First-principles data

compound; functional; remark; result
glassy 35.6GeO2–28.9SiO2–24.4TiO2–11.1Ta2O5 (mol%); r²SCAN+rVV10; "a learned potential made the glass; this method failed its lab check; its conductivities tend to be low"; thermal conductivity (Allen-Feldman, 600 K) 0.794 W m⁻¹ K⁻¹
glassy 40.9Ga2O3–40.9In2O3–18.2ZnO (mol%); r²SCAN+rVV10; "a learned potential made the glass; this method failed its lab check; its conductivities tend to be low"; thermal conductivity (Allen-Feldman, 600 K) 0.934 W m⁻¹ K⁻¹
glassy Hf0.85Si0.15O0.8N0.8; r²SCAN+rVV10; "a learned potential made the glass; this method failed its lab check; its conductivities tend to be low"; thermal conductivity (Allen-Feldman, 600 K) 0.908 W m⁻¹ K⁻¹
glassy Ge44In11Se26Te19; r²SCAN+rVV10; "a learned potential made the glass; this method failed its lab check; its conductivities tend to be low"; "thermal conductivity (Allen-Feldman, 100 K) 0.177 W m⁻¹ K⁻¹; thermal conductivity (Allen-Feldman, 150 K) 0.189 W m⁻¹ K⁻¹; thermal conductivity (Allen-Feldman, 200 K) 0.194 W m⁻¹ K⁻¹; thermal conductivity (Allen-Feldman, 250 K) 0.196 W m⁻¹ K⁻¹; thermal conductivity (Allen-Feldman, 400 K) 0.199 W m⁻¹ K⁻¹; thermal conductivity (Allen-Feldman, 500 K) 0.199 W m⁻¹ K⁻¹"
glassy silicon aluminum magnesium strontium oxynitride (Al/(Si+Al+Mg+Sr) = 0.23, Mg/(Si+Al+Mg+Sr) = 0.23, Sr/(Si+Al+Mg+Sr) = 0.12, N/(N+O) = 0.44); r²SCAN+rVV10; "a learned potential made the glass; this method failed its lab check; its conductivities tend to be low"; thermal conductivity (Allen-Feldman, 600 K) 1.23 W m⁻¹ K⁻¹
glassy As20Ga15Ge9Te56; r²SCAN+rVV10; "a learned potential made the glass; this method failed its lab check; its conductivities tend to be low"; "thermal conductivity (Allen-Feldman, 100 K) 0.123 W m⁻¹ K⁻¹; thermal conductivity (Allen-Feldman, 150 K) 0.128 W m⁻¹ K⁻¹; thermal conductivity (Allen-Feldman, 200 K) 0.131 W m⁻¹ K⁻¹; thermal conductivity (Allen-Feldman, 250 K) 0.132 W m⁻¹ K⁻¹; thermal conductivity (Allen-Feldman, 400 K) 0.133 W m⁻¹ K⁻¹; thermal conductivity (Allen-Feldman, 500 K) 0.133 W m⁻¹ K⁻¹"
glassy Sb11Se82S7; r²SCAN+rVV10; "a learned potential made the glass; this method failed its lab check; its conductivities tend to be low"; thermal conductivity (Allen-Feldman, 600 K) 0.133 W m⁻¹ K⁻¹
glassy 43.9Al2O3–44.6MgO–11.5SiO2 (mol%); r²SCAN+rVV10; "a learned potential made the glass; this method failed its lab check; its conductivities tend to be low"; "thermal conductivity (Allen-Feldman, 100 K) 0.585 W m⁻¹ K⁻¹; thermal conductivity (Allen-Feldman, 150 K) 0.907 W m⁻¹ K⁻¹; thermal conductivity (Allen-Feldman, 200 K) 1.14 W m⁻¹ K⁻¹; thermal conductivity (Allen-Feldman, 250 K) 1.31 W m⁻¹ K⁻¹; thermal conductivity (Allen-Feldman, 400 K) 1.59 W m⁻¹ K⁻¹; thermal conductivity (Allen-Feldman, 500 K) 1.68 W m⁻¹ K⁻¹"
glassy Ge34Sb31Te35; r²SCAN+rVV10; "a learned potential made the glass; this method failed its lab check; its conductivities tend to be low"; thermal conductivity (Allen-Feldman, 600 K) 0.160 W m⁻¹ K⁻¹
amorphous Ge50Pb50 oxide; r²SCAN+rVV10; "a learned potential made the glass; this method failed its lab check; its conductivities tend to be low"; "thermal conductivity (Allen-Feldman, 100 K) 0.248 W m⁻¹ K⁻¹; thermal conductivity (Allen-Feldman, 150 K) 0.310 W m⁻¹ K⁻¹; thermal conductivity (Allen-Feldman, 200 K) 0.350 W m⁻¹ K⁻¹; thermal conductivity (Allen-Feldman, 250 K) 0.378 W m⁻¹ K⁻¹; thermal conductivity (Allen-Feldman, 400 K) 0.422 W m⁻¹ K⁻¹; thermal conductivity (Allen-Feldman, 500 K) 0.436 W m⁻¹ K⁻¹"
glassy Al0.62Si0.38O0.676N0.676; r²SCAN+rVV10; "a learned potential made the glass; this method failed its lab check; its conductivities tend to be low"; "thermal conductivity (Allen-Feldman, 100 K) 0.524 W m⁻¹ K⁻¹; thermal conductivity (Allen-Feldman, 150 K) 0.842 W m⁻¹ K⁻¹; thermal conductivity (Allen-Feldman, 200 K) 1.08 W m⁻¹ K⁻¹; thermal conductivity (Allen-Feldman, 250 K) 1.27 W m⁻¹ K⁻¹; thermal conductivity (Allen-Feldman, 400 K) 1.58 W m⁻¹ K⁻¹; thermal conductivity (Allen-Feldman, 500 K) 1.68 W m⁻¹ K⁻¹"
amorphous Ge40In17Te43; r²SCAN+rVV10; "a learned potential made the glass; this method failed its lab check; its conductivities tend to be low"; thermal conductivity (Allen-Feldman, 600 K) 0.180 W m⁻¹ K⁻¹
glassy Si70N19H11 (2.304 g/cc); r²SCAN+rVV10; "a learned potential made the glass; this method failed its lab check; its conductivities tend to be low"; "thermal conductivity (Allen-Feldman, 100 K) 0.394 W m⁻¹ K⁻¹; thermal conductivity (Allen-Feldman, 150 K) 0.536 W m⁻¹ K⁻¹; thermal conductivity (Allen-Feldman, 200 K) 0.621 W m⁻¹ K⁻¹; thermal conductivity (Allen-Feldman, 250 K) 0.673 W m⁻¹ K⁻¹; thermal conductivity (Allen-Feldman, 400 K) 0.745 W m⁻¹ K⁻¹; thermal conductivity (Allen-Feldman, 500 K) 0.766 W m⁻¹ K⁻¹"
amorphous Al78Mg22 oxide; r²SCAN+rVV10; "a learned potential made the glass; this method failed its lab check; its conductivities tend to be low"; thermal conductivity (Allen-Feldman, 600 K) 1.84 W m⁻¹ K⁻¹
glassy Si0.77Ca0.23O1.332N0.292; r²SCAN+rVV10; "a learned potential made the glass; this method failed its lab check; its conductivities tend to be low"; thermal conductivity (Allen-Feldman, 600 K) 1.06 W m⁻¹ K⁻¹
glassy 83.5Al2O3–16.5MgO (mol%); r²SCAN+rVV10; "a learned potential made the glass; this method failed its lab check; its conductivities tend to be low"; "thermal conductivity (Allen-Feldman, 100 K) 0.580 W m⁻¹ K⁻¹; thermal conductivity (Allen-Feldman, 150 K) 0.936 W m⁻¹ K⁻¹; thermal conductivity (Allen-Feldman, 200 K) 1.21 W m⁻¹ K⁻¹; thermal conductivity (Allen-Feldman, 250 K) 1.41 W m⁻¹ K⁻¹; thermal conductivity (Allen-Feldman, 400 K) 1.75 W m⁻¹ K⁻¹; thermal conductivity (Allen-Feldman, 500 K) 1.86 W m⁻¹ K⁻¹"
glassy Si0.63Al0.37O1.232N0.389; r²SCAN+rVV10; "a learned potential made the glass; this method failed its lab check; its conductivities tend to be low"; "thermal conductivity (Allen-Feldman, 100 K) 0.457 W m⁻¹ K⁻¹; thermal conductivity (Allen-Feldman, 150 K) 0.688 W m⁻¹ K⁻¹; thermal conductivity (Allen-Feldman, 200 K) 0.859 W m⁻¹ K⁻¹; thermal conductivity (Allen-Feldman, 250 K) 0.984 W m⁻¹ K⁻¹; thermal conductivity (Allen-Feldman, 400 K) 1.21 W m⁻¹ K⁻¹; thermal conductivity (Allen-Feldman, 500 K) 1.28 W m⁻¹ K⁻¹"
glassy C90B5N5 (3.092 g/cc); r²SCAN+rVV10; "a learned potential made the glass; this method failed its lab check; its conductivities tend to be low"; thermal conductivity (Allen-Feldman, 600 K) 3.47 W m⁻¹ K⁻¹
amorphous Zr54Y46 oxynitride with 5% N; r²SCAN+rVV10; "a learned potential made the glass; this method failed its lab check; its conductivities tend to be low"; thermal conductivity (Allen-Feldman, 600 K) 1.08 W m⁻¹ K⁻¹
amorphous Hf63Zr37 oxide; r²SCAN+rVV10; "a learned potential made the glass; this method failed its lab check; its conductivities tend to be low"; "thermal conductivity (Allen-Feldman, 100 K) 0.433 W m⁻¹ K⁻¹; thermal conductivity (Allen-Feldman, 150 K) 0.611 W m⁻¹ K⁻¹; thermal conductivity (Allen-Feldman, 200 K) 0.745 W m⁻¹ K⁻¹; thermal conductivity (Allen-Feldman, 250 K) 0.841 W m⁻¹ K⁻¹; thermal conductivity (Allen-Feldman, 400 K) 0.995 W m⁻¹ K⁻¹; thermal conductivity (Allen-Feldman, 500 K) 1.04 W m⁻¹ K⁻¹"
glassy 50.3ZrO2–27.2SiO2–17.8HfO2–4.7La2O3 (mol%); r²SCAN+rVV10; "a learned potential made the glass; this method failed its lab check; its conductivities tend to be low"; thermal conductivity (Allen-Feldman, 600 K) 0.946 W m⁻¹ K⁻¹
glassy Sb32Ge5Se63; r²SCAN+rVV10; "a learned potential made the glass; this method failed its lab check; its conductivities tend to be low"; "thermal conductivity (Allen-Feldman, 100 K) 0.150 W m⁻¹ K⁻¹; thermal conductivity (Allen-Feldman, 150 K) 0.159 W m⁻¹ K⁻¹; thermal conductivity (Allen-Feldman, 200 K) 0.163 W m⁻¹ K⁻¹; thermal conductivity (Allen-Feldman, 250 K) 0.165 W m⁻¹ K⁻¹; thermal conductivity (Allen-Feldman, 400 K) 0.167 W m⁻¹ K⁻¹; thermal conductivity (Allen-Feldman, 500 K) 0.168 W m⁻¹ K⁻¹"
glassy Ge8Se52Te40; r²SCAN+rVV10; "a learned potential made the glass; this method failed its lab check; its conductivities tend to be low"; thermal conductivity (Allen-Feldman, 600 K) 0.134 W m⁻¹ K⁻¹
glassy Sb32Ge25Ga13Se30; r²SCAN+rVV10; "a learned potential made the glass; this method failed its lab check; its conductivities tend to be low"; "thermal conductivity (Allen-Feldman, 100 K) 0.168 W m⁻¹ K⁻¹; thermal conductivity (Allen-Feldman, 150 K) 0.178 W m⁻¹ K⁻¹; thermal conductivity (Allen-Feldman, 200 K) 0.182 W m⁻¹ K⁻¹; thermal conductivity (Allen-Feldman, 250 K) 0.184 W m⁻¹ K⁻¹; thermal conductivity (Allen-Feldman, 400 K) 0.187 W m⁻¹ K⁻¹; thermal conductivity (Allen-Feldman, 500 K) 0.187 W m⁻¹ K⁻¹"